Simulation summary

the gas-phase reaction TaF4(NEtMe) → TaF4(NHMe) + C2H4; CCSD(T)//PBE0-D3(BJ) (remark: not checked against measurements); reaction enthalpy at 298 K 74.4 kJ/mol
gas-phase reaction AlH2(CH3) → Al(CH3) + H2; CCSD(T)//PBE0-D3(BJ) (remark: the same calculation in ωB97M-V missed its lab check); reaction enthalpy at 298 K 112.1 kJ/mol
gas-phase reaction TiMe4 + H2O → TiMe3(OH) + CH4; PBE0-D3(BJ) (remark: not checked against measurements); reaction enthalpy at 298 K -173.3 kJ/mol; reaction entropy at 298 K and 1 bar 14 J/(mol K)
the gas-phase ligand exchange TaI5 + AlH3 → TaHI4 + AlH2I; ωB97M-V//ωB97X-D3(BJ) (remark: not checked against measurements); reaction enthalpy at 298 K -62.2 kJ/mol; Gibbs energy of reaction at 100 °C and 1 bar -73.7 kJ/mol; Gibbs energy of reaction at 200 °C and 1 bar -77.1 kJ/mol; Gibbs energy of reaction at 300 °C and 1 bar -80.7 kJ/mol; Gibbs energy of reaction at 400 °C and 1 bar -84.2 kJ/mol